DFT results

bilayer of GaSe-type Ga2SSe (S-Ga-Ga-Se from the bottom) on ZrS2 with its upper layer shifted 5/6 of the cell's long diagonal from AbC CbbC stacking, bottom-to-top lettering, capital letters mark anions, one common strained lattice for all layers, AbC AccA registry at 1/3 by r2SCAN+rVV10 (remark: not checked against measurements) -> energy relative to AbC AccA stacking 46.13 meV per unit cell, interlayer distance between facing atomic planes 3.438 Å, electrostatic potential offset between vacuum plateaus (top minus bottom) 307.2 mV